Simulation summary

Formula, Case, Method, Remark, Ru 3d5/2 XPS peak position on a Fermi-referenced binding-energy scale calibrated with one measured line [eV], Ru 3d5/2 binding energy shift relative to the substrate peak [eV]
"Ru(0001), with a full layer of H in fcc hollows", "surface Ru atom (bonded to 3 H and 9 Ru, and to Br of the adsorbate; 0.1 Å above the adsorbate-free surface's top heavy atom) beside reacted Br2 (split into 2 × Br (on Ru)), coverage 0.99 per nm²", RPBE ΔSCF on r²SCAN+rVV10 geometries, other products may be lower, 279.96, -0.04